Calculations on a vacuum-separated Hf$_{0.5}$Zr$_{0.5}$O$_{2}$ (101) slab containing 8 cation planes and constructed from the non-centrosymmetric orthorhombic structure (space group Pca2_1) (polar direction c, Hf/Zr/Hf/Zr plane sequence, each surface loses 1 O and gains as many NH per 37 Å² cell) with r²SCAN+rVV10 (remark: not checked against measurements; sensitive to the arrangement of H; the k-mesh can miss a band edge) yield a depth of the bulk conduction band minimum below the vacuum level of the positive polar face of 0.90 eV and an E$_{vac}$ − E$_{CBM}$(bulk) at the negative polar face of 2.49 eV. Calculations on a substrate-free ZrO$_{2}$ film 6 cation layers thick, cut parallel to the (100) plane of the antipolar Pbca crystal (indexed with a = 10.1 Å, b = 5.3 Å, c = 5.1 Å, (1×2) surface cell, unpassivated) with HSE06 on r²SCAN+rVV10 geometries (remark: not checked against measurements; the k-mesh can miss a band edge) yield a mean electron affinity χ of the two faces, referenced to the bulk conduction band minimum of 3.05 eV. Calculations on a vacuum-separated HfO$_{2}$ (010) slab containing 6 cation layers and constructed from the monoclinic structure (space group P21/c) (H$_{2}$O uptake: 4 per 26 Å² per face) with r²SCAN+rVV10 (remark: not checked against measurements; some molecules are loosely bound and turn easily; sensitive to the arrangement of H; the k-mesh can miss a band edge) yield a mean electron affinity χ of the two faces, referenced to the bulk conduction band minimum of 1.06 eV.